Simulation summary

Crystal & Symmetry & System & Theory & Remark & Conduction band minimum below the vacuum level [eV] \\
\hline
RuTlTeO$_{6}$(11-20) slab & P312 & 10.5 Å thin film & r2SCAN & - & 5.95 \\
InGaPSb & Cm & (010) surface, 4.2 Å film & PBEsol & - & 3.71 \\
BeHgZn3Te5 & Imm2 & (100) surface, 6.4 Å film & r2SCAN & - & 3.71 \\
AcCuF$_{6}$(11-20) slab & R-3m & 10.7 Å thin film & PBEsol & - & 8.12 \\
Cs$_{2}$TeCl$_{4}$I$_{2}$(101) slab & I4/mmm & 6.3 Å thin film & r2SCAN & - & 3.56 \\
LaTaO$_{4}$(001) slab & I4$_{1}$/a & 11.5 Å thin film & HSE06 & - & 1.95 \\
Cu2ZnI4 & I-42m & (101) surface, 21.3 Å film & HSE06 & - & 2.98 \\
Ba2BiNbO6 & C2/m & (010) surface, 12.0 Å film & HISS & - & 2.19 \\
CoTeO$_{3}$(001) slab & Pnma & 10.5 Å thin film & r2SCAN & not the ground state & 3.64 \\
Mg$_{2}$HgS$_{3}$(010) slab & Fdd2 & 18.2 Å thin film & HSE06 & - & 3.93 \\
WMo$_{2}$S$_{6}$ & Cm & nanosheet, 1L & mBEEF & - & 4.60 \\
Zr$_{3}$S$_{5}$Te & P31m & nanosheet, N = 2 layers & MGGAC & - & 5.32 \\